crystal & case & theory & remark & mean nearest-neighbor distance of Bi [Å] & shortest nearest-neighbor distance of Bi [Å] & longest nearest-neighbor distance of Bi [Å] & displacement of Bi from the lattice site [Å] & magnetic moment per dopant [μB] & mean nearest-neighbor distance of the replaced atom in the undoped host [Å] \\
\hline
Bi-doped 4H-SiC (P6₃mc, 0.781% of Si sites substituted, 3.8×10²⁰ cm⁻³) & periodic array of neutral dopants, site beside 4 C (quasi-cubic), at the undoped r2SCAN lattice, site symmetry 3m & DFT (r2SCAN) & not checked against measurements; another form is close in energy, and other methods may prefer it & 2.194 & 2.190 & 2.207 & 0.02 & 0.75 & 1.885 \\